We ran optB88-vdW//rev-vdW-DF2 on the reaction CCN* → C2* + N* on Ru(0001) (remark: the same calculation in rev-vdW-DF2 missed its lab check) and found that its intrinsic activation energy of the surface step, from the adsorbed reactant is 1.28 eV.
We ran RPBE//rev-vdW-DF2 on *CH3CH2CH2 → *CH3CHCH2 + *H over Mo(110) and found that its intrinsic activation energy of the surface step, from the adsorbed reactant is 0.34 eV.
We ran rev-vdW-DF2 on the decomposition of surface-bound IrF6 to surface-bound IrF5 and F on Ir(111) already carrying 9.7 F adatoms per nm² (surface cell area 1.03 nm²) (remark: this method missed its lab check on clean surfaces' barriers) and found that its intrinsic activation energy of the surface step, from the adsorbed reactant is 0.51 eV, its transition-state energy referenced to the vapour-phase reactant is -1.71 eV and its transition-state destabilization relative to the clean surface, both energies referenced to the gas (positive = less stable) is 0.46 eV.
We ran rev-vdW-DF2 on *SiBr2Cl2 → *SiBrCl2 + *Br on t-MoSi2(112) (tetragonal phase, Si-terminated) (remark: this method missed its lab check) and found that its intrinsic activation energy of the surface step, from the adsorbed reactant is 0.41 eV and its transition-state energy referenced to the vapour-phase reactant is -0.08 eV.
When the dissociation of adsorbed SiHCl into adsorbed SiCl and adsorbed H on the Si-terminated (021) surface of C49-TiSi2 (indexed with a < c < b) is calculated with RPBE//rev-vdW-DF2, the intrinsic activation energy of the surface step, from the adsorbed reactant is 0.31 eV.
We ran optB88-vdW//rev-vdW-DF2 on the reaction C2H4* → 2 CH2* on Si-terminated IrSi(011) (axes b < a < c) (remark: the same calculation in rev-vdW-DF2 missed its lab check) and found that its intrinsic activation energy of the surface step, from the adsorbed reactant is 1.52 eV and its transition-state energy referenced to the vapour-phase reactant is 0.44 eV.
We ran r2SCAN+rVV10//rev-vdW-DF2 on the reaction CH3CH(CH3)CH(CH3)CH3* → CH3CH(CH3)C(CH3)CH3* + H* on Ru/Si-terminated CsCl-type RuSi(110) (remark: the same calculation in rev-vdW-DF2 missed its lab check; the barrier may be too low, as DFT didn't follow the whole path) and found that its intrinsic activation energy of the surface step, from the adsorbed reactant is 1.43 eV and its transition-state energy referenced to the vapour-phase reactant is 0.72 eV.
When SiCl3F* dissociation to SiCl2F* + Cl* on the NiSi(111) surface exposing both Ni and Si is calculated with r2SCAN+rVV10//rev-vdW-DF2 (remark: the same calculation in rev-vdW-DF2 missed its lab check), the intrinsic activation energy of the surface step, from the adsorbed reactant is 0.63 eV and the transition-state energy referenced to the vapour-phase reactant is 0.21 eV.
When Al(N(CH3)2)Br2* → AlBr2* + N(CH3)2* on the Al-terminated Al3Ti(110) surface is calculated with r2SCAN+rVV10//rev-vdW-DF2 (remark: the same calculation in rev-vdW-DF2 missed its lab check), the intrinsic activation energy of the surface step, from the adsorbed reactant is 0.97 eV and the transition-state energy referenced to the vapour-phase reactant is -1.71 eV.
We ran optB88-vdW//rev-vdW-DF2 on the reaction CH2C* → CHC* + H* on Si-terminated ZrSi2(021) (axes c < a < b) (remark: the same calculation in rev-vdW-DF2 missed its lab check) and found that its intrinsic activation energy of the surface step, from the adsorbed reactant is 1.01 eV.
When the reaction Ru(chd)(CO)3* → Ru(chd)(CO)2* + CO* on Al-terminated RuAl(100) (chd: 1,3-cyclohexadiene) is calculated with r2SCAN+rVV10//rev-vdW-DF2 (remark: the same calculation in rev-vdW-DF2 missed its lab check; an adsorbed state has a lower form, perhaps behind a barrier; DFT didn't follow the whole path), the intrinsic activation energy of the surface step, from the adsorbed reactant is 0.28 eV.
When the dissociation of adsorbed SiH3SiH2SiH2 into adsorbed SiH3SiH2 and SiH2 on the Si-terminated NbSi2(10-12) surface is calculated with RPBE//rev-vdW-DF2, the intrinsic activation energy of the surface step, from the adsorbed reactant is 0.26 eV.
When the CCHCHCHCO* fragmentation step giving CHCHCHC* + CO* on an Rh(211) slab is calculated with optB88-vdW//rev-vdW-DF2 (remark: the same calculation in rev-vdW-DF2 missed its lab check), the intrinsic activation energy of the surface step, from the adsorbed reactant is 0.74 eV.
When Al(CH3)2Cl* → Al(CH3)Cl* + CH3* on Al/Co-terminated CoAl(110) is calculated with optB88-vdW//rev-vdW-DF2 (remark: the same calculation in rev-vdW-DF2 missed its lab check; it probably has a faster way to split), the intrinsic activation energy of the surface step, from the adsorbed reactant is 0.26 eV and the transition-state energy referenced to the vapour-phase reactant is -1.28 eV.
We ran optB88-vdW//rev-vdW-DF2 on the reaction Ni(CH2CHCH2)(Cp)* → Ni(cyclo[CCHCHCHCH])(CH2CHCH2)* + H* on Si-terminated NiSi2(111) precovered with 5.2 I per nm² (surface cell area 1.15 nm²) (remark: the same calculation in rev-vdW-DF2 missed its lab check on clean surfaces' barriers; the surface itself rearranges; DFT didn't follow the whole path) and found that its intrinsic activation energy of the surface step, from the adsorbed reactant is 2.25 eV and its transition-state energy referenced to the vapour-phase reactant is 1.06 eV.
When Al(Me-amd)(CH3)2* dissociation into Al(Me-amd)(CH3)* and CH3* on Al/Ni-terminated NiAl(110) (Me-amd: N,N'-dimethylacetamidinate) is calculated with r2SCAN+rVV10//rev-vdW-DF2 (remark: the same calculation in rev-vdW-DF2 missed its lab check), the intrinsic activation energy of the surface step, from the adsorbed reactant is 0.23 eV and the transition-state energy referenced to the vapour-phase reactant is -1.32 eV.
When *CHCHCH2O → *CCHCH2O + *H over Co(0001) is calculated with RPBE//rev-vdW-DF2, the intrinsic activation energy of the surface step, from the adsorbed reactant is 0.35 eV.
We ran RPBE//rev-vdW-DF2 on the reaction AlH2(Me-amd)* → AlH(Me-amd)* + H* on Al/Ir-terminated IrAl(110) (Me-amd: N,N'-dimethylacetamidinate) (remark: a bond is so stretched that an adsorbate may be little more than its pieces) and found that its intrinsic activation energy of the surface step, from the adsorbed reactant is 0.15 eV.
When the reaction CH3CH* → CH3* + CH* on Si-terminated PtSi(011) (axes b < a < c) is calculated with optB88-vdW//rev-vdW-DF2 (remark: the same calculation in rev-vdW-DF2 missed its lab check), the intrinsic activation energy of the surface step, from the adsorbed reactant is 2.34 eV.
We ran r2SCAN+rVV10//rev-vdW-DF2 on dissociation of adsorbed SiF3I into SiF2I* and F* on Si-terminated CoSi2(111) (remark: the same calculation in rev-vdW-DF2 missed its lab check; a lower path, on which other bonds change too, may exist) and found that its intrinsic activation energy of the surface step, from the adsorbed reactant is 1.09 eV and its transition-state energy referenced to the vapour-phase reactant is 0.73 eV.
We ran optB88-vdW//rev-vdW-DF2 on HBr_ads → Br_ads + H_ads on Al3Sc(111), Al/Sc-terminated (remark: the same calculation in rev-vdW-DF2 missed its lab check; the saddle is mainly another motion than the bond's breaking) and found that its intrinsic activation energy of the surface step, from the adsorbed reactant is 0.03 eV and its transition-state energy referenced to the vapour-phase reactant is -0.41 eV.